First-principles data

| crystal | space group | method | remark | formation energy [eV per atom] |
|---|---|---|---|---|
| Ti6BAs2 | P-62m | LDA | - | -0.90 |
| Sc3InGa2N6 | Pmmm | PET-MAD-S 1.6 (machine-learned potential) | - | -1.11 |
| Ge5SnS5Te | P3m1 | vdW-DF-cx | doubtful: it includes the strain energy of another functional's geometry | -0.26 |
| CsO4Br | I41/amd | LDA | - | -0.82 |
| LaScZn2 | P4/mmm | PET-OMat-S (machine-learned potential) | - | -0.32 |
| Ba4PbTe5 | I4/mmm | vdW-DF2 | - | -1.63 |
| Fe2CoMn2Ni | P4mm | r²SCAN | - | 0.06 |
| Pt3Au2 | P-3m1 | RPA@r2SCAN | - | 0.04 |